First-principles data

monoclinic Hg1 Po1 Rb2 S1 (P21/m); r²SCAN+rVV10; S 3p orbital occupancy per atom 5.2; DOS-weighted average of E − E_VBM over occupied S 3p states -1.24 eV